Computed values

zinc-blende Ge0.5Si0.5 (F-43m), substitutional Ir on the Ge site by r2SCAN with HSE06 band edges (remark: unreliable, as a larger cell changes the relaxation energy greatly) → mean phonon energy (electron capture at charge +1) 32 meV